First-principles data

HSE06 on r2SCAN+rVV10 geometries gives an (010)-oriented 180° domain boundary in polar orthorhombic ZrO2, space group Pca2_1 (same tetragonal pattern in both domains, no polar-layer offset, 0% strain along a and -3% along b, both perpendicular to the polarization) (remark: not checked against measurements) a calculated electronic band gap (of a single domain, on the supercell's k-mesh) of 5.45 eV, a calculated electronic band gap (with the walls, on the supercell's k-mesh) of 5.36 eV, a VBM energy measured from the VBM of a single domain of 0.14 eV and a conduction band edge relative to a single domain's of 0.04 eV. PBEsol predicts that rutile TiO2 with 2 Al_Ti and 1 V_O per 16-f.u. cell (coherent epitaxial (101) film on MoO2, most stable of the arrangements tested, P1 structure, in the ideal rutile frame) (remark: the same calculation in PBEsol on the r2SCAN+rVV10 structure missed its lab check; the rutile cell can't hold a distortion that may lower it; for one orientation of the dopants) has an electronic dielectric constant along a of 5.52, an ε∞ along b of 5.73 and an ε∞ (E ∥ c) of 7.23. r2SCAN+rVV10 gives the reaction CH3* + H* → CH4(g) (recombinative desorption) at the two atoms of one dimer (Ge-CH3 and Ge-H) on Ge(001)-(2×1) with no spectator adsorbates around the reaction site (surface supercell of 2.56 nm²) a d(C–H) at the TS (bond formed) of 1.45 Å, a d(Ge–C) at the TS (bond cleaved) of 2.22 Å, a d(Ge–H) at the TS (bond cleaved) of 1.94 Å and a νi(TS), lower bound of 1364 cm^-1. PBEsol on r2SCAN geometries predicts that Al on Hf's site in amorphous Hf41Si11N48 (mean over sites) (remark: not checked against measurements; a learned potential made the glass) has a substitutional defect formation energy (bulk Al and bulk Hf reservoirs) of 1.92 eV. r2SCAN+rVV10 on rescaled rev-vdW-DF2 geometries gives subsurface H (interstitial) at stepped Ru(10-15) (most stable subsurface site at depths of 2.15 to 4.3 Å, 1.0 H per nm²) (remark: the same calculation in rev-vdW-DF2 missed its lab check on pure metals) a hydrogen absorption energy E_abs referenced to gas-phase 1/2 H2 (negative values are exothermic) of 0.30 eV and an E_rel with respect to H_ads of 1.05 eV. r2SCAN+rVV10 predicts that Rh_5 on O-terminated TiN(111), O filling every site of the next N layer (most stable configuration found, no reaction with the surface) (remark: this method missed its lab check; rests on an intact structure that is metastable against reacting with the surface; an idealized termination) has an average adatom–adatom binding energy per atom of the cluster, isolated-adatom reference (positive = attractive) of 1.05 eV, an adatom detachment energy (one atom, final state an isolated adatom) of 1.99 eV, an E_form per atom (vs. bulk metal) of 2.41 eV, a cohesive energy per atom of the adsorbed cluster, including its bonding to the surface, vs. free atoms (positive = bound) of 3.38 eV and a binding energy relative to separate adsorbed clusters of 3 and 2 atoms (positive if bound) of 3.22 eV. HISS predicts that N on O's site in amorphous In-Ga-Zn oxide (In:Ga:Zn = 2:1:1) (at an O site originally bonded to Zn at 1.94 Å, In at 2.12 Å, In at 2.14 Å, In at 2.19 Å, Fermi level at the conduction band minimum, against ½N2 and ½O2) (remark: a learned potential made the glass; not checked against measurements, and a related check on crystals missed; one site in one model) has a defect formation energy E^f[X^q] for q = +1 of 6.28 eV and a defect formation energy E^f[X^q] for q = -1 of 3.70 eV. r2SCAN+rVV10//rev-vdW-DF2 predicts that the reaction Mo((CH3)3CN)2(N(CH3)2)2(g) + 6 (CH3)3CNH2(g) → Mo(s) + 12 CH3CH2CH3(g) + 5 N2(g) (remark: this method missed its lab check, putting depositions too far uphill) has a reaction energy from total electronic energies of -1.53 eV, a ΔG at 200 °C with each gas at 1 bar of -9.67 eV, a ΔG at 300 °C with each gas at 1 bar of -11.20 eV and a ΔG at 400 °C with each gas at 1 bar of -12.71 eV. rev-vdW-DF2 predicts that the reaction Ni(tmeda)Cl2(g) + 3 SiH2Cl2(g) → NiSi2(s) + tmeda(g) + SiCl2(g) + 6 HCl(g) (tmeda: tetramethylethylenediamine) (remark: this method missed its lab check, putting depositions too far uphill) has a reaction energy from total electronic energies of 3.78 eV, a ΔG at 200 °C with each gas at 1 bar of 0.89 eV, a ΔG at 300 °C with each gas at 1 bar of 0.34 eV and a ΔG at 400 °C with each gas at 1 bar of -0.22 eV. RPBE//rev-vdW-DF2 gives Sc(acac) adsorbed on Al/Sc-terminated Al3Sc(111) (acac: acetylacetonate) (remark: the same calculation in rev-vdW-DF2 missed its lab check) a formation energy referenced to solid Sc and gas-phase CH4, H2O and H2 of 3.52 eV. r2SCAN on r2SCAN+rVV10 geometries gives the reaction Sr-O + H2O → Sr-OH + H-O of one molecule with one Sr-O bond in amorphous SrTiO3 (at one 2.59 Å bond picked as typical, with the attacked Sr bonded to 7 O, and the leaving O to 1 Ti and 3 Sr at angles of 89°, 97° and 110° to the bond) (remark: not checked against measurements; a learned potential made the glass; other bonds change too; the search is unsure in glasses with a metal) an energy of the pre-reaction complex relative to the gas-phase molecule and the bare glass of 0.09 eV. r2SCAN+rVV10 predicts that one Ar atom in borosilicate glass with a 4:15 molar ratio of boron to silicon (model composition Si30B8O72) (saddle point at the diffusion bottleneck in one simulation cell, ring of 6 Si + 2 B + 8 O, center 2.02 Å from the nearest unperturbed host atom, closest contact d(Ar–O) = 2.57 Å) (remark: the glass is a bond-switching model) has a net Bader charge of the argon atom of -0.01 e, a Δr_max of the host atoms of 0.57 Å and a ΔE_strain of the amorphous host of 0.66 eV. RPBE//rev-vdW-DF2 predicts that the reaction 1/2 TiSi2(s) + SiH2Cl2(g) → 2 Si(s) + 1/2 TiCl4(g) + H2(g) (remark: this method missed its lab check, putting depositions too far uphill) has a reaction energy from total electronic energies of -0.13 eV, a ΔG at 200 °C with each gas at 1 bar of -0.35 eV, a ΔG at 300 °C with each gas at 1 bar of -0.39 eV and a ΔG at 400 °C with each gas at 1 bar of -0.43 eV. PBEsol on HSE06 geometries gives a Vac_{Ga}-Ge_{Ga} pair in wurtzite GaN (P63mc, #186) (q = -1, S = 1/2, approximate Cs symmetry) a combined contribution of all gallium atoms to the net spin magnetisation of 0.00 electrons, a combined contribution of all germanium atoms to the net spin magnetisation of 0.00 electrons and a combined contribution of all nitrogen atoms to the net spin magnetisation of 1.00 electrons. B2GP-PLYP-D3(BJ)//ωB97X-D3(BJ) gives the gas-phase dissociation BHMeCl → BHMe + Cl (remark: not checked against measurements) a BDE(0 K) of 5.28 eV. scalar-relativistic r2SCAN predicts that an isolated pair of neutral Li and K atoms (lowest electronic state found) has a HOMO eigenvalue at an interatomic distance of 0.25 Å of -3.07 eV, a HOMO eigenvalue at an interatomic distance of 0.3 Å of -3.00 eV, a HOMO eigenvalue at an interatomic distance of 0.35 Å of -2.96 eV, a HOMO eigenvalue at an interatomic distance of 0.4 Å of -2.96 eV, a HOMO eigenvalue at an interatomic distance of 0.45 Å of -2.98 eV and a HOMO eigenvalue at an interatomic distance of 0.5 Å of -3.05 eV.